Calculated properties

* Zn₄PS₂I (I-4, No. 82): derived from HSE06, and from the study of doping limits (r²SCAN, against HSE06's band edges) span between the two doping limits 0.55 eV
* CdAg₂SiS₄ (Pc, No. 7): derived from HSE06, and from the study of doping limits (r²SCAN, against HSE06's band edges) span between the two doping limits 1.21 eV
* monoclinic Ga₂Se₃: derived from HSE06, and from the study of doping limits (r²SCAN+rVV10, against HSE06's band edges) span between the two doping limits 2.14 eV
* Rb2Zn3Sn2S8 (C222): derived from HSE06, and from the study of doping limits (r²SCAN, against HSE06's band edges) span between the two doping limits 0.56 eV